First-principles data

HSE06 run on carbon substituting for oxygen near the interface of amorphous Al2O3 on amorphous InGa3Zn2O8, 1.8 Å into the amorphous InGa3Zn2O8 from interface 1 (remark: one site in one model; one charge is only metastable; includes a wider rearrangement of the stack; an unsure charge correction; its depth differs with its charge; this method missed its lab check) finished: transition level above valence band of amorphous InGa3Zn2O8 (+6/+4) = 4.05 eV
HSE06 run on defect complex of C_O and H near the interface of amorphous HfO2 on amorphous InGa3Zn2O8, 6.8 Å into the amorphous InGa3Zn2O8 from interface 2 (remark: one site in one model; a metastable level; includes a wider rearrangement of the stack; an unsure charge correction; this method missed its lab check) finished: transition level above valence band of amorphous InGa3Zn2O8 (+4/+3) = 1.81 eV